GaGeTe [R-3m], at 300 K | r2SCAN+rVV10 | median group velocity vg of the heat carriers in the direction of maximum thermal conductivity 1.5 km/s | median relaxation time τ of the heat carriers in the direction of maximum thermal conductivity 53 ps